Simulation summary

* IrNiGe4 (P4/mmm): MS0 cell volume per atom 15.9 Å^3/atom
* lanthanum yttrium oxide (LaYO3) (No. 11): DFT-LDA cell volume per atom 14.2 Å^3/atom
* MoRu3Al2 (No. 123): HSE12s cell volume per atom 13.5 Å^3/atom
* LiHgSeI (No. 160): PET-OMat-S (machine-learned potential) cell volume per atom 31.9 Å^3/atom